Simulation summary

* GB diffusion of Se in the Σ5 (310)[001] symmetric tilt GB of fcc Ag: r2SCAN (remark: this method missed its lab check) migration barrier of the pair of substitutional Se and a vacancy on Ag sites (along [001]) 0.45 eV, migration barrier of the pair of substitutional Se and a vacancy on Ag sites (along [1-30]) 0.74 eV, migration barrier of the Se interstitial or interstitialcy (along [1-30]) 0.59 eV